Q: What does rev-vdW-DF2 on r²SCAN+rVV10 geometries give for a single Au atom on free-standing graphene with a V_C monovacancy, 6% biaxial tensile strain (remark: not checked against measurements; leaving the opening costs more)?
A: The through-sheet diffusion barrier from where the atom lands is 0.70 eV.

Q: What does optB88-vdW//r²SCAN+rVV10 give for the reaction O-[C4H12NSi]* + Hf(OtBu)4 → O-Hf(OtBu)3* + [C4H12NSi]OtBu (Hf(OtBu)4 = tetrakis(tert-butoxo)hafnium) at a full inhibitor layer of bis(dimethylamino)dimethylsilane (bound by SiMe2(NMe2)2 + H* → SiC4H12N* + C2H7N; 1.7 per nm²) on amorphous HfO2 with 6.7 OH per nm² (1.19 nm² cell) (remark: not checked against measurements; crowded by its periodic images; from a constrained structure, not a true saddle; one patch of a glass that a learned potential made)?
A: The ETS − EIS, with the adsorbed state as initial state (IS) is 2.56 eV.